{"formula": "ZrTa2MoS8", "sg": "Cm", "xc": "r2SCAN+D3(BJ)", "mean distance from Ta to its 6 nearest neighbours [Å]": 2.465}